Cm2Ti2O5S2 (No. 139) | r2SCAN shifted to the HSE06 gap | ordinary refractive index at 589 nm: 2.61 | n (E ∥ c, λ = 589 nm): 2.62
strontium aluminum oxide SrAl4O7 (No. 15) | r2SCAN shifted to the HSE06 gap | refractive index at 589 nm for light polarized at 23° to a: 1.60 | refractive index for 589 nm light polarised parallel to the b-axis: 1.61 | refractive index (589 nm, 39° from c): 1.62 [measured: refractive index = 1.64 (at 589 nm, greatest principal value)]
RbLiCu2(SO4)2(OH)·H2O (No. 8) | r2SCAN shifted to the HSE06 gap | refractive index for 589 nm light polarised parallel to the b-axis: 1.39 | refractive index at 589 nm for light polarized at 42° to a: 1.65 | refractive index (589 nm, 26° from c): 1.71
scandium plutonium chloride Sc2PuCl6 (No. 12) | r2SCAN+rVV10 shifted to the HSE06 gap | refractive index for 589 nm light polarised parallel to the b-axis: 0.74 | refractive index at 589 nm for light polarized at 54° to a: 2.15 | refractive index (589 nm, 33° from c): 1.97
barium iridium chloride BaIrCl6 (No. 15) | r2SCAN+rVV10 shifted to the HSE06 gap | refractive index at 589 nm for light polarized at 3° to a: 1.08 | refractive index for 589 nm light polarised parallel to the b-axis: 1.26 | refractive index at 589 nm for light polarized nearly perpendicular to the ab plane: 1.98
thallium bismuth vanadium iodide TlBiVI6 (No. 149) | r2SCAN+U+rVV10 shifted to the HSE06 gap | ordinary refractive index at 589 nm: 2.57 | n (E ∥ c, λ = 589 nm): 2.50
potassium calcium zirconium selenide K2CaZrSe4 (No. 10) | r2SCAN+rVV10 shifted to the HSE06 gap | refractive index (589 nm, 39° from c): 2.49 | refractive index for 589 nm light polarised parallel to the b-axis: 2.78 | refractive index at 589 nm for light polarized at 22° to a: 2.84
Co2(SeO3)F2 (Pnma) | r2SCAN+U shifted to the HSE06 gap | refractive index along the a axis at 589 nm: 1.84 | refractive index for 589 nm light polarised parallel to the b-axis: 1.89 | n (E ∥ c, λ = 589 nm): 1.77
Ga2TeSeS (No. 9) | r2SCAN+rVV10 shifted to the HSE06 gap | refractive index at 589 nm for light polarized at 9° to a: 2.82 | refractive index for 589 nm light polarised parallel to the b-axis: 2.88 | refractive index at 589 nm for light polarized nearly perpendicular to the ab plane: 2.92
SrSc2F8 (C2/m) | r2SCAN shifted to the HSE06 gap | refractive index (589 nm, 34° from c): 1.57 | refractive index at 589 nm for light polarized at 24° to a: 1.59 | refractive index for 589 nm light polarised parallel to the b-axis: 1.60
SrSiO3 (No. 167) | r2SCAN shifted to the HSE06 gap | ordinary refractive index at 589 nm: 1.63 | n (E ∥ c, λ = 589 nm): 1.64 [measured: SrSiO3 (hexagonal SrSiO3): refractive index = 1.599 (single crystal, at 589 nm, in the basal plane), refractive index = 1.637 (single crystal, at 589 nm, along c)]
NaAcTi2O6 (Imm2) | r2SCAN shifted to the HSE06 gap | refractive index along the a axis at 589 nm: 2.32 | refractive index for 589 nm light polarised parallel to the b-axis: 2.33 | n (E ∥ c, λ = 589 nm): 2.31
tin iridium selenide SnIrSe (No. 14) | r2SCAN shifted to the HSE06 gap | refractive index at 589 nm for light polarized nearly perpendicular to the ab plane: 4.36 | refractive index for 589 nm light polarised parallel to the b-axis: 4.97 | refractive index at 589 nm for light polarized at 9° to a: 5.06
bismuth plutonium oxide Bi6PuO12 (No. 148) | r2SCAN shifted to the HSE06 gap with spin–orbit coupling | ordinary refractive index at 589 nm: 2.33 | n (E ∥ c, λ = 589 nm): 2.40
C14H8CuF4O5 (P-1) | r2SCAN+rVV10 shifted to the HSE06 gap | refractive index at 589 nm for light polarized at 54° to a: 1.55 | refractive index at 589 nm for light polarized at 39° to a: 1.75 | refractive index n at 40° from [010] (λ = 589 nm): 1.79
barium titanium oxide BaTi6O12 (No. 12) | r2SCAN+U shifted to the HSE06 gap | refractive index for 589 nm light polarised parallel to the b-axis: 0.86 | refractive index at 589 nm for light polarized at 21° to a: 2.24 | refractive index (589 nm, 22° from c): 2.25